[WC] diindium selenide in P-3m1 (remark: doubtful: it includes the strain energy of another functional's geometry): relative energy E_rel (reference: Pnnm structure) = -75.00 meV per atom
[RPA@r2SCAN] CN in P-6m2: relative energy E_rel (reference: Pnnm structure) = 2979 meV per atom